According to HSE06, the Si_{Hf} defect in HfO₂ (space group Pca2₁) (charge +1, spin 1/2, about C1 symmetry, nucleus: O with 1 Si at 1.78 Å and 2 Hf at 2.48 to 2.72 Å, with the most spin) (remark: the electron may be partly the host's own) has an oxygen-17 hyperfine interaction tensor eigenvalue closest to zero of 62.3 MHz, a principal component of A(¹⁷O) with the second-largest magnitude of 62.8 MHz, a ¹⁷O principal hyperfine coupling constant (largest in magnitude) of -278 MHz and a core contribution to the ¹⁷O Fermi contact term of 97.4 MHz.

At the HSE06 level, C on O's site in α-Al2O3 (space group R-3c) (charge +1, spin 1/2, about C1 symmetry, nucleus: O with 4 Al at 1.83 to 1.99 Å, 2.51 Å from the atom with the most spin) (remark: this charge is never the stable one) shows an oxygen-17 hyperfine interaction tensor eigenvalue closest to zero of -12.0 MHz, a principal component of A(¹⁷O) with the second-largest magnitude of -12.1 MHz, a ¹⁷O principal hyperfine coupling constant (largest in magnitude) of -42.2 MHz and a core contribution to the ¹⁷O Fermi contact term of 7.91 MHz.

At the HSE06 level, interstitial O in InGaZnO4 (space group P2/m) (Ga and Zn ordered in rows, charge +1, spin 1/2, about Cs symmetry, nucleus: O with 1 Zn at 2.00 Å and 3 In at 2.15 to 2.18 Å, 3.8 Å from the atom with the most spin, mean of 2 alike) (remark: the state is in doubt) shows an oxygen-17 hyperfine interaction tensor eigenvalue closest to zero of -0.36 MHz, a principal component of A(¹⁷O) with the second-largest magnitude of -0.45 MHz, a ¹⁷O principal hyperfine coupling constant (largest in magnitude) of -14.3 MHz and a core contribution to the ¹⁷O Fermi contact term of 3.81 MHz.

According to HSE06, the P_{O} defect in β-Ga₂O₃ (space group C2/m) (charge +2, spin 1/2, on the O site with 3 Ga at a mean 1.91 Å, about C1 symmetry, nucleus: O with 3 Ga at 1.85 to 1.95 Å, 2.76 Å from the atom with the most spin) (remark: this charge is never the stable one) has an oxygen-17 hyperfine interaction tensor eigenvalue closest to zero of -11.8 MHz, a principal component of A(¹⁷O) with the second-largest magnitude of -12.1 MHz, a ¹⁷O principal hyperfine coupling constant (largest in magnitude) of -31.8 MHz and a core contribution to the ¹⁷O Fermi contact term of 5.11 MHz.

At the HSE06 level, the Al_{Ti} defect in rutile (TiO₂) (charge 0, spin 1/2, about C1 symmetry, nucleus: O with 1 Al at 1.95 Å and 2 Ti at 2.16 to 2.17 Å, with the most spin) shows an oxygen-17 hyperfine interaction tensor eigenvalue closest to zero of 77.5 MHz, a principal component of A(¹⁷O) with the second-largest magnitude of 78.7 MHz, a ¹⁷O principal hyperfine coupling constant (largest in magnitude) of -314 MHz and a core contribution to the ¹⁷O Fermi contact term of 112 MHz.

According to HSE06, the N_{O} defect in cubic In₂O₃ (charge 0, spin 1/2, about C1 symmetry, nucleus: O with 4 In at 2.17 to 2.21 Å, 2.84 Å from the atom with the most spin) has an oxygen-17 hyperfine interaction tensor eigenvalue closest to zero of -3.90 MHz, a principal component of A(¹⁷O) with the second-largest magnitude of -4.23 MHz, a ¹⁷O principal hyperfine coupling constant (largest in magnitude) of -23.1 MHz and a core contribution to the ¹⁷O Fermi contact term of 5.12 MHz.

At the HSE06 level, the Sb_{Hf} defect in HfZrO₄ (space group Pc) (polar orthorhombic phase, Hf and Zr in alternate (001) planes, charge -2, spin 1/2, about C1 symmetry, nucleus: O with 2 Zr at 2.04 to 2.18 Å and 1 Sb at 2.09 Å, 4.76 Å from the atom with the most spin) (remark: this charge is never the stable one; a lower, rearranged state exists) shows an oxygen-17 hyperfine interaction tensor eigenvalue closest to zero of -13.0 MHz, a principal component of A(¹⁷O) with the second-largest magnitude of -13.2 MHz, a ¹⁷O principal hyperfine coupling constant (largest in magnitude) of -17.5 MHz and a core contribution to the ¹⁷O Fermi contact term of 0.89 MHz.

At the HSE06 level, the V_{O}–V_{O} complex in bixbyite Y₂O₃ (charge +1, spin 1/2, about C2 symmetry, nucleus: O with 4 Y at 2.24 to 2.32 Å, 4.5 Å from the atom with the most spin, mean of 2 alike) shows an oxygen-17 hyperfine interaction tensor eigenvalue closest to zero of -4.92 MHz, a principal component of A(¹⁷O) with the second-largest magnitude of -5.13 MHz, a ¹⁷O principal hyperfine coupling constant (largest in magnitude) of -9.98 MHz and a core contribution to the ¹⁷O Fermi contact term of 0.99 MHz.

According to HSE06, the F_{O}–V_{O} complex in alpha-quartz SiO₂ (space group P3₂21) (charge 0, spin 1/2, about C1 symmetry, nucleus: O with 2 Si at 1.61 to 1.62 Å, 3.19 Å from the atom with the most spin) has an oxygen-17 hyperfine interaction tensor eigenvalue closest to zero of -16.8 MHz, a principal component of A(¹⁷O) with the second-largest magnitude of -16.8 MHz, a ¹⁷O principal hyperfine coupling constant (largest in magnitude) of -23.3 MHz and a core contribution to the ¹⁷O Fermi contact term of 1.21 MHz.

At the HSE06 level, the F_{O}–V_{N} complex in sinoite (Si₂N₂O) (charge +1, spin 1/2, about C1 symmetry, nucleus: O with 2 Si at 1.60 to 1.64 Å, 3.82 Å from the atom with the most spin) (remark: this charge is never the stable one) shows an oxygen-17 hyperfine interaction tensor eigenvalue closest to zero of -45.4 MHz, a principal component of A(¹⁷O) with the second-largest magnitude of -46.0 MHz, a ¹⁷O principal hyperfine coupling constant (largest in magnitude) of -62.3 MHz and a core contribution to the ¹⁷O Fermi contact term of 3.39 MHz.

According to HSE06, Fe on Zn's site in wurtzite ZnO (space group P63mc) (charge +1, spin 5/2, about C3v symmetry, nucleus: O with 4 Zn at 1.96 to 2.00 Å, 3.21 Å from the atom with the most spin) has an oxygen-17 hyperfine interaction tensor eigenvalue closest to zero of -0.04 MHz, a principal component of A(¹⁷O) with the second-largest magnitude of 0.76 MHz, a ¹⁷O principal hyperfine coupling constant (largest in magnitude) of 0.76 MHz and a core contribution to the ¹⁷O Fermi contact term of -0.02 MHz.

According to HSE06, the Ti_{Zr} defect in monoclinic ZrO₂ (charge +1, spin 1/2, about C1 symmetry, nucleus: O with 3 Zr at 2.04 to 2.17 Å, 2.77 Å from the atom with the most spin) (remark: a lower, rearranged state exists) has an oxygen-17 hyperfine interaction tensor eigenvalue closest to zero of 0.22 MHz, a principal component of A(¹⁷O) with the second-largest magnitude of 0.40 MHz, a ¹⁷O principal hyperfine coupling constant (largest in magnitude) of -17.0 MHz and a core contribution to the ¹⁷O Fermi contact term of 4.76 MHz.

At the HSE06 level, the C_{La} defect in hexagonal La₂O₃ (space group P3̄m1) (charge +3, spin 1, about C1 symmetry, nucleus: O with 5 La at 2.70 to 2.79 Å and 2 O at 2.94 to 2.99 Å, with the most spin) (remark: a lower, rearranged state exists; not fully relaxed) shows an oxygen-17 hyperfine interaction tensor eigenvalue closest to zero of 44.5 MHz, a principal component of A(¹⁷O) with the second-largest magnitude of 44.8 MHz, a ¹⁷O principal hyperfine coupling constant (largest in magnitude) of -147 MHz and a core contribution to the ¹⁷O Fermi contact term of 55.0 MHz.